rutile SnO2 in P42/mnm, As substituting for O, 3.12% As by r²SCAN+D3(BJ) => total spin magnetic moment of the cell 1 μB, maximum site-projected spin moment 0.471 μB
wolframite-type InVO4 in P2/c, No. 13, P_{O} (2-fold site), dopant: P, 3.12% by PBEsol+U => total spin magnetic moment of the cell 1 μB, maximum site-projected spin moment 0.951 μB
KNaSmTaO5 in P4/nmm, No. 129, Ag_{Na}, substituted fraction x = 1/4 by r²SCAN => total spin magnetic moment of the cell 20 μB, maximum site-projected spin moment 4.859 μB
CoCl3, V_{Cl}^{0} in a sheet, 32 atoms/cell by mBEEF => total spin magnetic moment of the cell 17 μB, maximum site-projected spin moment 2.258 μB
post-perovskite MgGeO3 in Cmcm, No. 63, Fe_{Ge}, dopant: Fe, 8.33% by r²SCAN => total spin magnetic moment of the cell 4 μB, maximum site-projected spin moment 3.270 μB
Sc3InAl3N7 in Cm, No. 8, Pb_{Sc} (site 3 of 3), substituted fraction x = 1/9 by r²SCAN+rVV10 => total spin magnetic moment of the cell 1 μB, maximum site-projected spin moment 0.188 μB
RbLi2InCl6 in R-3, No. 148, H_{i}^{0}, 30 atoms/cell by GGA-PBEsol => total spin magnetic moment of the cell 1 μB, maximum site-projected spin moment 0.300 μB
Ta2Nb2RuCo7 in C2/m, No. 12, Zn_{Co} (site 3 of 4), substituted fraction x = 1/21 by GGA-PBEsol (remark: doubtful) => total spin magnetic moment of the cell 1.244 μB
RhCoZnSn in F-43m, Mn substituting for Co, 12.5% Mn by r²SCAN (remark: doubtful) => total spin magnetic moment of the cell 11.72 μB
Sr4PbS5 in I4/mmm, No. 139, Sb_{S} (next to 6 Sr), substituted fraction x = 1/25 by r²SCAN => total spin magnetic moment of the cell 1 μB
LiLa2FeO6 in R-3, No. 148, Ta_{La}, substituted fraction x = 1/8 by HLE16 (remark: not the ground state) => total spin magnetic moment of the cell 14 μB, maximum site-projected spin moment 3.241 μB
IrCo7 in Fm-3m, No. 225, Ir_{Co}^{0} (next to 12 Co), 32 atoms/cell by GGA-PBEsol (remark: doubtful) => total spin magnetic moment of the cell 41.37 μB